First-principles data

| Crystal | System | Method | Remark | Core-level Ga 2p binding-energy shift (relative to its element's mean in the defect-free film) [eV] |
|---|---|---|---|---|
| InGaZnO₄ quenched into the amorphous state at 3 K ps⁻¹ | Ga atom (neighbours O at 1.89, 1.90, 2.00 and 2.13 Å; H at 1.64 Å; nearest metal Zn at 2.87 Å; 1.64 Å from the defect) at interstitial H (charge -1; as H on metal; nearest metals Ga at 1.6 Å, Zn at 1.8 Å, Zn at 2.5 Å, Ga at 2.6 Å and Zn at 2.7 Å) | HSE06 ΔSCF on r2SCAN geometries | not checked against measurements; a learned potential made the glass; usually not the lowest form at this charge; without the cell's charged background, about 0.2 eV higher per unit of positive charge | -0.19 |